Simulation summary

We ran DFT-PBE on CuAu-ordered InGaP2 and found that its bulk modulus is 67 GPa.
We ran MACE-MPA-0 (machine-learned potential) on FeCoNi6 (P4/mmm) and found that its bulk modulus is 215 GPa.
We ran DFT-PBEsol on InAl2Bi3 (I-4m2) and found that its bulk modulus is 40 GPa.
We ran MACE-MPA-0 (machine-learned potential) on fluorite-type MgF2 (Fm-3m) and found that its bulk modulus is 99 GPa. Experiment gives MgF2 (rutile, P42/mnm) a bulk modulus of 100.13 GPa (single crystal, 293 K, isothermal, Hill average from single-crystal constants, ultrasonic pulse).